Computed values

[PBE] Co1 Ni1 Pd2 (Pmm2): lattice parameter a = 2.678 angstrom, lattice parameter b = 3.659 angstrom, c = 5.429 angstrom, density = 10.32 g cm⁻³, mean nearest-neighbour distance = 2.542 angstrom
[PBEsol] N3 Ti2 Zr1 (I4/mmm), (001)-plane biaxial strain: +1%: lattice parameter a = 3.109 angstrom, c = 12.95 angstrom, density = 6.076 g cm⁻³, mean nearest-neighbour distance = 2.088 angstrom, shortest bond length from Zr to its first coordination sphere = 2.198 angstrom, distance from Zr to its farthest first-shell neighbor = 2.207 angstrom